Simulation summary

Compound & Case & Method & Remark & Mo 3d5/2 binding energy (referenced to the Fermi level, calibrated to one measured line) [eV] & XPS chemical shift of Mo 3d5/2 from the substrate component [eV] \\
\hline
bare (110)-oriented molybdenum surface & surface Mo atom (bonded to H and 10 Mo, and to Si of the adsorbate; level with the adsorbate-free surface's top heavy atom; one of 2 alike) beside the adsorbed product of the step SiH3(NiPr2) → SiH3* + NiPr2*, coverage 0.89 per nm² & RPBE ΔSCF on r2SCAN+rVV10 geometries & its lab check passed, but had no case like this; the product may have lower forms & 227.64 & -0.26 \\